Simulation summary

## orthorhombic Al3Rh3Ni2PdZn3 (Imm2)
r2SCAN results
remark: doubtful: the cell and its end members may not have kept one structure
energy of mixing from AlRhPdZn and AlRhNiZn in the F-43m structure: 2.304 meV/atom